First-principles data

Q: What does AM05 give for TaNbB2 (Amm2) (remark: doubtful: it includes the strain energy of another functional's geometry)?
A: The formation energy is -0.89 eV per atom.

Task: estimate the DFT-PBE result for LiNaAg2O2 (C2/c).
Answer: formation energy -0.85 eV per atom

Q: What does DFT-r2SCAN give for Al₈S₂Se₃Te₃ (Pm, monoclinic) (remark: doubtful: it includes the strain energy of another functional's geometry)?
A: The formation energy is -0.71 eV per atom.

Task: estimate the PBE+D3(BJ) result for a sheet of ZrSnS2Se2 (Pm) (1 layer).
Answer: formation energy -0.82 eV per atom

Q: What does DFT-PBEsol give for Hg2SeTe (P3m1)?
A: The formation energy is -0.16 eV per atom.

Task: estimate the optB88-vdW result for C₃Ge₂Si₄Sn (Cm, monoclinic).
Answer: formation energy 0.32 eV per atom

Task: estimate the DFT-PBEsol result for intermetallic Fe₂CoNi (P4/mmm, tetragonal).
Answer: formation energy 0.04 eV per atom

Q: What does PET-OMat-S (machine-learned potential) give for As₂S₃Y₄ (P6̄m2, hexagonal)?
A: The formation energy is -1.61 eV per atom.

Q: What does DFT-PBEsol give for intermetallic RuCu₄Al₁₀ (R3̄m, rhombohedral)?
A: The formation energy is -0.20 eV per atom.

Task: estimate the MACE-MPA-0+D3(BJ) (machine-learned potential) result for ZrTiO4 (Pmn21).
Answer: formation energy -3.24 eV per atom
Measurements on ZrTiO4 (Pbcn) find a formation enthalpy of -2024.1 kJ/mol (298 K).

Task: estimate the RPBE result for MnP-type NiSi (remark: doubtful: it includes the strain energy of another functional's geometry).
Answer: formation energy -0.41 eV per atom
Experimentally, it has a formation enthalpy of -83.9 kJ/mol (298 K).

Q: What does PBEsol+D3(BJ) give for C₄SiSn₃ (P4̄3m, cubic)?
A: The formation energy is 0.57 eV per atom.

Task: estimate the DFT-PBEsol result for intermetallic LiCd (R3̄m, rhombohedral).
Answer: formation energy -0.16 eV per atom

Q: What does PBE+D3(BJ) give for a freestanding sheet of C₂GeO₄Si₃ (C2, monoclinic) (1 layer thick)?
A: The formation energy is -1.34 eV per atom.

Task: estimate the rev-vdW-DF2 result for HfS₈SnTiZr (P2/m, monoclinic) (remark: doubtful: it includes the strain energy of another functional's geometry).
Answer: formation energy -1.32 eV per atom

Q: What does MACE-MPA-0 (machine-learned potential) give for KLa₂Mg₄O₈Rb (I4/mmm, tetragonal)?
A: The formation energy is -2.52 eV per atom.